First-principles data

Compound & Symmetry & Case & Theory & Remark & Result \\
\hline
the reaction Ni(CO)4* → Ni(CO)3* + CO* on Ni-terminated δ-Ni2Si(100) (axes b < a < c) precovered with 22.9 Ni per nm² & - & 1.05 nm² cell & RPBE//rev-vdW-DF2 & - & TS energy vs. gas-phase reactant -1.05 eV \\
O segregated at the Σ5 (210)[001] symmetric tilt grain boundary in fcc Al & - & one segregated atom for every 0.89 nm² of boundary & GGA-PBEsol & only its sign in r2SCAN was checked against measurements & Rice-Wang ΔW_sep per solute, no solute migration to a better surface site after cleavage (< 0 embrittling) -0.31 eV \\
a-InGaZnO4 (6.9 OH/nm²) & - & band of the O-H stretch of OH bonded to two Zn (one mode per cell) at the reacting site before the step O-H* + MoO2Cl2 → O-MoO2Cl* + HCl, lateral cell size 1.2 nm² & rev-vdW-DF2 & such values missed their lab check in r2SCAN+rVV10; one small patch, and a learned potential made the glass & harmonic frequency ω 3507 cm-1 \\
MgO & Fm-3m & Li on Mg's site next to a vacancy of Mg, charge -1, spin 1, about C2v symmetry, nucleus: O with 5 Mg at 1.99 to 2.06 Å, 3.04 Å from the atom with the most spin, mean of 2 alike & r2SCAN on HSE06 geometries & in a test radical the isotropic part was over 25% off the all-electron value & a_iso(¹⁷O) -1.87 MHz; ¹⁷O anisotropic HFCC A_aniso (A∥ = A_iso + 2A_aniso) -2.68 MHz \\